A lead-on-aluminum substitution (Pb_Al) in yttrium aluminum nitride (YAl₃N₄) in Cm (ordered-alloy cell, site 2a, N coordination number 4, mean interatomic distance to these N atoms 1.96 Å) was studied in DD-RSH-CAM, where its minimum Pb–N interatomic distance in charge state +1 equals 2.16 Å, its Pb displacement from the ideal lattice site, charge state +1 equals 0.06 Å, its minimum Pb–N interatomic distance in charge state 0 equals 2.24 Å, its Pb displacement from the ideal lattice site, charge state 0 equals 0.10 Å, its minimum Pb–N interatomic distance in charge state -1 equals 2.29 Å and its Pb displacement from the ideal lattice site, charge state -1 equals 0.11 Å.